{"compound": "isolated Ar⁰–As⁰ atom pair", "system": "unrestricted formalism, lowest electronic state obtained", "method": "scalar-relativistic r2SCAN", "net number of unpaired spins (1.8 Å apart)": 1, "net number of unpaired spins (2 Å apart)": 1, "net number of unpaired spins (2.2 Å apart)": 1, "net number of unpaired spins (2.4 Å apart)": 3, "net number of unpaired spins (2.6 Å apart)": 3, "net number of unpaired spins (2.8 Å apart)": 3}
{"compound": "Ru(0001) with 1 ML of H in fcc sites", "system": "surface Ru atom (bonded to 2 H and 9 Ru; level with the adsorbate-free surface's top heavy atom; one of 3 alike) beside reacted CH3 (turned into CH4 (with H from the slab, with no bond to the surface)), θ = 0.99 nm⁻²", "method": "r2SCAN on r2SCAN+rVV10 geometries", "remark": "other products may be lower", "Bader charge of Ru (ground state) [e]": 0.13, "Bader charge of Ru (with the core hole, counting its charge) [e]": -0.18}
{"compound": "gas-phase dissociative electron attachment e⁻ + SiH2(NMe2) → SiH2 + NMe2⁻", "method": "r2SCAN-D4//ωB97X-D3(BJ)", "remark": "not checked against measurements", "thermochemical threshold energy at 0 K [eV]": 2.70}
{"compound": "a-InGaZnO₄ (low density, 5.24 g/cc)", "system": "In atom (bonded to 4 O; 3.29 Å from the defect) at interstitial H (charge -1; as H on metal; nearest metals Zn at 1.6 Å, Zn at 2.6 Å, Ga at 2.7 Å, Zn at 3.1 Å and In at 3.1 Å)", "method": "HSE06 on r2SCAN geometries", "remark": "such values missed their lab check, which had only other elements; a learned potential made the glass; usually not the lowest form at this charge", "quadrupole coupling C_Q of ¹¹⁵In [MHz]": 364}
{"compound": "corundum (aluminum oxide)", "system": "Al vacancy (V_Al), charge +1, spin 1, about C1 symmetry, nucleus: Al with 6 O at 1.84 to 2.01 Å, 1.87 Å from the atom with the most spin, mean of 2 alike", "method": "DD-PBE0 on HSE06 geometries", "remark": "the state is in doubt", "quadrupole coupling eQVzz/h of ²⁷Al [MHz]": -2.35, "net spin on the atom (in its Voronoi cell) [electrons]": -0.004}
{"compound": "third transition state in the aqueous cleavage of the Si-O bond of Si(OH)F2-OSiH3 (a cluster model of SiO2) by water", "system": "3 further explicit waters, in pure water, associative path; at this point: H transfer", "method": "ωB97M-V/SMD//B3LYP-D4", "Si-O Wiberg bond order (bond to the leaving group)": 0.45, "intrinsic atomic orbital charge on the central Si [e]": 1.97, "intrinsic atomic orbital charge on the leaving O [e]": -0.91}
{"compound": "a-Si₃N₄ surface bearing 4.3 NH₂ groups and 4.3 NH groups per nm²", "system": "reaction [C5H9O2]* + Ru(EtCp)2 → EtCp* + [C5H9O2]Ru(EtCp) (Ru(EtCp)2 = bis(ethylcyclopentadienyl)ruthenium) at a full inhibitor layer of pivalic acid (bound by tBuCOOH + NH2* → C5H9O2* + NH3; 3.4 per nm²), cell footprint 1.16 nm²", "method": "HSE06-D3(BJ)//r2SCAN+rVV10", "remark": "not checked against measurements; from a constrained structure, not a true saddle; its edge-sharing tetrahedra may be unusually reactive; one patch of a glass that a learned potential made; other bonds change too; the slab has a lower form", "transition-state energy (relative to the separated reactants) [eV]": 9.24, "activation barrier (from the adsorbed state) [eV]": 9.87}
{"compound": "interstitial C at the coincidence interface of C54 TiSi2(001) with Ta-terminated WC-type TaN(0001)", "system": "one solute atom per 1.38 nm², matched at 7:19 surface cells, rotated by 4.2°, TaN strained by -1.2% and -1.8%, with a the shortest axis and c the longest", "method": "r2SCAN meta-GGA", "remark": "this method missed its lab check; an idealized interface, with no sites tried inside the TaN; the host has moments that may be an artifact; the conductor would break within itself first", "Rice-Wang change in the work of separation per solute atom (negative if embrittling) (solute on the TiSi2 fracture surface) [eV]": -0.25, "change in the work of separation per area (solute on the TiSi2 fracture surface) [J/m²]": -0.03}
{"compound": "adsorbate-free W(110) against non-crystalline Si₃N₄ with 4.3 NH₂ and 4.3 NH per square nanometre", "system": "initial uptake of MoCl5 after the inhibitor trimethylamine (100 Pa; a full layer wherever it stays), precursor pressure of 10 Pa", "method": "transition-state theory on optB88-vdW//r2SCAN+rVV10 (no better than guessing on published processes)", "remark": "r2SCAN+rVV10 missed its lab check on sticking probabilities; first steps on ideal surfaces, not a film's selectivity; one patch of a glass that a learned potential made; the slab has a lower form; this approach missed its lab check on selectivity; uptake on Si3N4 may be too high; uptake on W(110) is rough", "log10 of the uptake rate on W(110) over that on Si3N4 (250 °C)": 0.0, "log10 of the uptake rate on W(110) over that on Si3N4 (400 °C)": 0.0, "log10 of the uptake rate on W(110) over that on Si3N4 (550 °C)": 0.4}
{"compound": "OH-terminated amorphous Ta₂O₅ (4.7 OH nm⁻²)", "system": "reaction O-H* + Hf(NMe2)4 → O-Hf(NMe2)3* + HNMe2 (Hf(NMe2)4 = tetrakis(dimethylamido)hafnium) at a full inhibitor layer of trimethoxy(propyl)silane (bound by Si(nPr)(OMe)3 + H* → SiC5H13O2* + CH4O; 1.6 per nm²), cell footprint 1.27 nm²", "method": "ωB97M-V//r2SCAN+rVV10", "remark": "not checked against measurements; one patch of a glass that a learned potential made; other bonds change too; the slab has a lower form", "transition-state energy (relative to the separated reactants) [eV]": -1.68, "reaction energy (from the separated reactants to the adsorbed products) [eV]": -2.35, "reaction energy (from the separated reactants to the separated products) [eV]": -2.05}
{"compound": "monoclinic hafnia", "space_group": "P2₁/c, #14", "system": "interstitial Sn atom (Snᵢ), ground-state configuration along the migration path", "method": "DFT (PBEsol)", "remark": "not checked against measurements", "lowest principal value of the elastic dipole (positive if it expands the crystal) (charge 0) [eV]": 11.8, "middle principal value of the elastic dipole (positive if it expands the crystal) (charge 0) [eV]": 25.8, "highest principal value of the elastic dipole (positive if it expands the crystal) (charge 0) [eV]": 30.6}
{"compound": "aqueous half-reaction [Cu(SO3)(H2O)3] + e⁻ ⇌ [Cu(SO3)(H2O)]⁻ + 2 H2O", "system": "ligand, in any protonation state: sulfite", "method": "r2SCAN-D4/SMD//B3LYP-D4 with no outer waters and a literature proton hydration energy", "remark": "the same calculation in ωB97M-V/SMD missed its lab check; the method's mean absolute error on like measurements is 0.26 V", "standard reduction potential vs SHE [V]": -0.03}
{"compound": "Si0.5Ge0.5(100)-(2×1), with one Cl on each dimer atom", "system": "etch step Cl2(g) → Cl (held as an anion, near the surface but with no covalent bond to it) + Cl (on the site's own Si and its neighbour Ge), with the surface's Si-Ge parted (the first reaction of Cl2 near the Si-Si back bond of (*Ge)(*GeCl)(*Si)SiCl), 1.22 nm² cell", "method": "r2SCAN+rVV10", "remark": "this method missed its lab check on barriers; another bond may react more easily; one random arrangement of the alloy", "activation barrier (from the adsorbed state) [eV]": 0.53, "transition-state energy (relative to the separated reactants) [eV]": 0.33, "reverse barrier [eV]": 0.62, "overall barrier (largest rise from any state to a later one) [eV]": 0.53}
{"compound": "amorphous In-Ga-Zn oxide (In:Ga:Zn = 3:1:1)", "system": "O atom (bonded to 4 In at 2.14 to 2.30 Å), defect-free, quenched sample 2", "method": "r2SCAN meta-GGA", "remark": "such values missed their lab check; a learned potential made the glass", "quadrupole coupling C_Q of ¹⁷O [MHz]": -1.43, "field-gradient asymmetry η": 0.63}
{"compound": "OH-terminated amorphous SiO₂ (4.1 OH nm⁻²)", "system": "tricarbonyl(cycloheptatriene)molybdenum adsorbed on a full inhibitor layer of (dimethylamino)trimethylsilane (bound by SiMe3(NMe2) + H* → SiC3H9* + C2H7N; 2.8 per nm²), less one molecule per cell,, cell footprint 1.45 nm²", "method": "transition-state theory on ωB97M-V//r2SCAN+rVV10", "remark": "not checked against measurements; one patch of a glass that a learned potential made; the slab has a lower form; with estimated vibrations", "Arrhenius activation energy of molecular desorption (250 °C) [eV]": 0.71, "log10 of the rate constant of molecular desorption in s⁻¹ (150 °C)": 9.5, "log10 of the rate constant of molecular desorption in s⁻¹ (250 °C)": 11.1, "log10 of the rate constant of molecular desorption in s⁻¹ (350 °C)": 12.2}
{"compound": "amorphous Ga2O3", "system": "O atom (bonded to 3 Ga; 3.33 Å from the defect) at an O vacancy holding one H (charge -1; as H on metal; the missing O was bonded to 3 Ga; nearest metals Ga at 1.8 Å, Ga at 1.9 Å, Ga at 2.4 Å, Ga at 3.3 Å and Ga at 3.6 Å)", "method": "r2SCAN meta-GGA", "remark": "not checked against measurements; a learned potential made the glass; metals trap two of the electrons, and in HSE06 such forms are almost never as stable as charge +1; without the cell's charged background, about 0.2 eV higher per unit of positive charge; with the core hole its sign may differ", "initial-state O 1s binding-energy shift (relative to its element's mean in the defect-free film) [eV]": -0.19, "initial-state O 1s binding-energy shift (relative to the same atom without the defect) [eV]": -0.01}
{"compound": "transition state of the gas-phase protolysis Ru(EtCp)(dmpd) + HCl → Ru(EtCp)Cl + Hdmpd", "system": "singlet path, step 2 of 2; Hdmpd: 2,4-dimethyl-1,3-pentadiene, dmpd: 2,4-dimethylpentadienyl", "method": "ωB97X-D3(BJ)", "Ru-C distance (bond that the reaction breaks) [Å]": 2.16, "Ru-C Mayer bond order (bond that the reaction breaks)": 2.35, "H-Cl distance (bond that the reaction breaks) [Å]": 2.21, "H-Cl Mayer bond order (bond that the reaction breaks)": 0.17, "Ru-Cl distance (bond that the reaction forms) [Å]": 3.24, "Ru-Cl Mayer bond order (bond that the reaction forms)": 0.25}
{"compound": "free-standing (101) slab of polar orthorhombic (Pca21) ZrO₂ with 8 cation layers", "system": "polar axis c, in-plane lattice relaxed, with areas as cut, with 1 × (OH⁻ added on the positive face and H⁺ added on the negative face) per 37 Å² cell", "method": "r2SCAN+rVV10", "remark": "not checked against measurements", "mean cation Bader charge in cation layer 1 (counted from the polarization's positive face) [e]": 2.62, "mean cation Bader charge in cation layer 2 (counted from the polarization's positive face) [e]": 2.66, "mean cation Bader charge in cation layer 3 (counted from the polarization's positive face) [e]": 2.68, "mean cation Bader charge in cation layer 4 (counted from the polarization's positive face) [e]": 2.68, "mean cation Bader charge in cation layer 5 (counted from the polarization's positive face) [e]": 2.68, "mean cation Bader charge in cation layer 6 (counted from the polarization's positive face) [e]": 2.68}
{"compound": "amorphous In-Ga-Zn oxide (In:Ga:Zn = 4:2:3)", "system": "O atom (neighbours Zn at 2.04 Å (which has 3 O), Zn at 2.08 Å (4 O), In at 2.19 Å (6 O), In at 2.22 Å (6 O); 2.57 Å from the defect) at an O vacancy holding one H (charge -1; as H on metal; the missing O was bonded to 2 In and 2 Zn; nearest metals Zn at 1.8 Å, Zn at 1.9 Å, In at 2.1 Å, In at 2.5 Å and Zn at 3.6 Å)", "method": "r2SCAN meta-GGA", "remark": "such values missed their lab check; a learned potential made the glass; it may ionize in a larger cell; metals trap two of the electrons, and in HSE06 such forms are almost never as stable as charge +1; the sign means little, as η is near 1", "quadrupole coupling C_Q of ¹⁷O [MHz]": 1.89, "field-gradient asymmetry η": 0.96}
{"compound": "pristine (001) facet of C54-type TiSi₂", "system": "surface Si atom (bonded to 2 Si and 3 Ti, and to Pt of the adsorbate; 0.2 Å above the adsorbate-free surface's top heavy atom; one of 2 alike) beside intact adsorbed Pt(MeCp)Me3, θ = 0.64 nm⁻²", "method": "r2SCAN on r2SCAN+rVV10 geometries", "remark": "the thin slab distorts; the surface is metastable, as it has a lower form; partly dissociated, with a bond stretched by over 18%; at best metastable, as a reacted form is lower", "Bader charge of Si (ground state) [e]": -0.11, "Bader charge of Si (with the core hole, counting its charge) [e]": -0.78, "range of the initial-state Si 2p3/2 shifts over the like atoms (highest less lowest) [eV]": 0.11}
{"compound": "rock-salt MgO with 4 Be for Mg in 16 formula units", "system": "one quasi-random cell, (001) film at +2% biaxial strain, space group P1", "method": "HSE06 on r2SCAN+rVV10 geometries", "remark": "not checked against measurements", "calculated band gap [eV]": 6.31}
{"compound": "clean Ir(111)", "system": "surface Ir atom (bonded to 9 Ir, and to O of the adsorbate; level with the adsorbate-free surface's top heavy atom) beside intact adsorbed iPrOH, θ = 0.98 nm⁻²", "method": "RPBE ΔSCF on r2SCAN+rVV10 geometries", "core-level Ir 4f7/2 binding energy (from the Fermi level, calibrated to one measured line) [eV]": 60.63, "core-level Ir 4f7/2 binding-energy shift (relative to the substrate's own line) [eV]": -0.18}
{"compound": "Ga-substituted wurtzite Al₀.₇₅Sc₀.₂₅N (16.7% cation-site substitution)", "system": "(0001) film, equibiaxial strain +2%, one SQS realization (Al₂₈Sc₁₂Ga₈N₄₈), single polarization domain", "method": "r2SCAN meta-GGA", "remark": "the same calculation in r2SCAN+rVV10 missed its lab check", "piezoelectric constant d33,f of a clamped film (along its normal) [pm/V]": 11.62}
{"compound": "amorphous oxide of In and Zn in the atomic ratio 2:1", "system": "O atom (bonded to 2 In and 2 Zn at 1.94 to 2.14 Å), non-defective cell, melt-quench realization 1", "method": "HSE06 on r2SCAN geometries", "remark": "such values missed their lab check; a learned potential made the glass; the sign means little, as η is near 1", "quadrupole coupling C_Q of ¹⁷O [MHz]": -2.52}
{"compound": "gaseous InH(OEt)", "system": "name: ethoxohydridoindium", "method": "ωB97X-D3(BJ)", "In-H distance (center to ligand) [Å]": 1.757, "In-O distance [Å]": 1.998, "H-In-O angle [degrees]": 112}
{"compound": "iridium monosilicide", "space_group": "Pnma, #62", "system": "randomly distributed O interstitials, 6.0 defects per 100 lattice sites", "method": "LDA on PBEsol geometries", "density of states at the Fermi level [states/(eV atom)]": 0.31}
{"compound": "H diffusion in the Σ9 symmetric tilt grain boundary of fcc Rh with (221) boundary plane and [11̄0] tilt axis", "method": "r2SCAN meta-GGA", "remark": "this method missed its lab check", "energy of the substitutional H above the most stable state of H there [eV]": 1.31, "energy of the interstitial H above the most stable state of H there [eV]": 0.00}
{"compound": "bare C54-TiSi2(001) versus amorphous SiO2 with 4.1 OH per nm²", "system": "initial uptake of tricarbonyl(trimethylenemethane)ruthenium after the inhibitor (dimethylamino)trimethylsilane (100 Pa; a layer with a one-molecule gap in each cell wherever it stays), precursor at 10 Pa", "method": "transition-state theory on r2SCAN+rVV10 (no better than guessing on published processes)", "remark": "this method missed its lab check on sticking probabilities; first steps on ideal surfaces, not a film's selectivity; one patch of a glass that a learned potential made; the reference surface relaxed to a lower form; the slab has a lower form; this approach missed its lab check on selectivity; uptake on SiO2 is rough; uptake on TiSi2(001) is rough", "log10 of the uptake rate on TiSi2(001) over that on SiO2 (150 °C)": 18.1}
{"compound": "CHC(C)O adsorbed on Mo(111)", "method": "RPBE//rev-vdW-DF2", "remark": "the same calculation in rev-vdW-DF2 missed its lab check", "formation energy (against CH4(g), H2O(g) and H2(g)) [eV]": 3.66}
{"compound": "otherwise Cl-covered Si(001) with a (2×1) reconstruction", "system": "reaction GeH4(g) → GeH3* + H* (dissociative adsorption) at the two atoms of one dimer (bare Si and bare Si), cell cross-section 2.36 nm² parallel to the surface", "method": "rev-vdW-DF2//r2SCAN+rVV10", "remark": "r2SCAN+rVV10 missed its lab check on barriers", "activation barrier (from the adsorbed state) [eV]": 0.30, "transition-state energy (relative to the separated reactants) [eV]": -0.28, "reverse barrier [eV]": 2.04}
{"compound": "clean W(110)", "system": "reaction HfCp(NMe2)3 → C11H22HfN3* + H* (by C-H scission; HfCp(NMe2)3 = (cyclopentadienyl)tris(dimethylamido)hafnium) at a full inhibitor layer of pyridine (bound by pyridine → C5H4N* + ½ H2; 4.7 per nm²), less one molecule per cell,, cell footprint 1.48 nm²", "method": "r2SCAN+rVV10", "remark": "not checked against measurements; the inhibitors move aside, over an unknown barrier", "transition-state energy (relative to the separated reactants) [eV]": 0.24, "activation barrier (from the adsorbed state) [eV]": 1.38, "shift of the transition-state energy by the inhibitor (inhibited less uninhibited surface, each at its best site) [eV]": 3.45}
{"compound": "gaseous MoOCl(OMe)⁺", "system": "doublet, cation of: chloro(methoxo)oxomolybdenum", "method": "ωB97X-D3(BJ)", "zero-point energy [eV]": 1.273, "lowest harmonic wavenumber [cm-1]": 58, "highest harmonic wavenumber [cm-1]": 3204}